Within r²SCAN+rVV10 with HSE06 band edges, PtSeS on Mo0.75W0.25S2 is found to have a conduction band offset (top layer relative to the bottom layer) of -0.511 eV.

In2Se3-tet on In2Se3-oct was studied in r²SCAN+rVV10 with HSE06 band edges (remark: unreliable, as it has next to no gap), where its conduction band offset (top layer relative to the bottom layer) equals 1.236 eV.